Simulation summary

Compound	Case	Theory	Remark	Mo-F distance in the transition state (breaking bond) [Å]	Magnitude of the transition state's imaginary frequency (rigid slab) [cm-1]	Net Bader charge on the adsorbate in the transition state [e]	Zero-point correction to the forward barrier [eV]
MoF4–F bond-breaking step MoF5* → MoF4* + F* on Si-terminated Mo3Si(110) with 3.0 N(CH3)2 nm⁻² preadsorbed	1.35 nm² cell	rev-vdW-DF2	the layer rearranges into a higher form than its reference, and a lower one may exist	2.77	108	-1.75	-0.01